{"compound": "Cd5Hg2Te7", "space_group": "R3m", "method": "Stillinger-Weber (force field)", "compression modulus [GPa]": 43}